| Formula | Space group | Functional | Co 3d orbital occupancy per atom | Centroid of the occupied Co 3d PDOS (E_VBM = 0) [eV] | Al 3p orbital occupancy per atom | Centroid of the occupied Al 3p PDOS (E_VBM = 0) [eV] | O 2p orbital occupancy per atom | Centroid of the occupied O 2p PDOS (E_VBM = 0) [eV] |
|---|---|---|---|---|---|---|---|---|
| Al3CoO6 | #146 | r²SCAN+U | 7.2 | -1.72 | 0.6 | -4.21 | 5.1 | -2.99 |